{"compound": "amorphous InGaZnO4 generated with a cooling rate of 270 K/ps", "system": "In atom (with a share of the trapped electrons; neighbours O at 2.13 and 2.27 Å; H at 2.34 Å; nearest metal Zn at 2.58 Å; 2.34 Å from the defect) at an O vacancy holding one H (charge -1; as H on metal; the missing O was bonded to 2 In and 2 Zn; nearest metals Zn at 1.7 Å, Zn at 1.9 Å, In at 2.7 Å, In at 2.7 Å and Ga at 3.2 Å)", "method": "DFT-r2SCAN", "remark": "not checked against measurements; a learned potential made the glass; metals trap two of the electrons, and in HSE06 such forms are almost never as stable as charge +1; includes a lasting rearrangement of the glass; without the cell's charged background, about 0.2 eV higher per unit of positive charge; with the core hole its sign may differ", "In 1s binding energy shift without final-state effects, relative to the In average in the defect-free film [eV]": 0.73, "initial-state ΔBE(In 1s) vs. the same atom without the defect [eV]": 0.78}